| formula | theory | result |
|---|---|---|
| ScIr (B₂) structure at a richness in iridium of 0.67 | PBE surface energies in the Wulff construction | percentage of {100} facets 1.37 % |
| CuZn (B₂) structure at a richness in zinc of 1 | VASP (PBEsol) | percentage of {100} facets 19.9 %; fractional area of the dominant facet family 77.2 %; workfunction spread 256 meV; mean surface stress 1.32 N/m |
| ZrN (B₁) structure at a richness in nitrogen of 0.5 | Our DFT code (PBE, five facets) | percentage of {100} facets 98.2 %; average work function 2.40 eV; workfunction spread 543 meV; mean surface stress 3.48 N/m |
| Al3Sc (L12) at Sc richness 0.8 | PBE surface energies in the Wulff construction | percentage of {100} facets 41.8 %; fractional area of the dominant facet family 53.0 % |
| AuIn2 (C1) at In richness 1 | VASP (PBEsol) | percentage of {100} facets 2.09 %; average work function 4.17 eV; workfunction spread 8 meV; mean surface stress 0.143 N/m |
| ZrOs (B2) at Os richness 0.7 | Our DFT code (PBE, five facets) | percentage of {100} facets 21.1 %; average work function 3.22 eV; mean surface stress 2.47 N/m |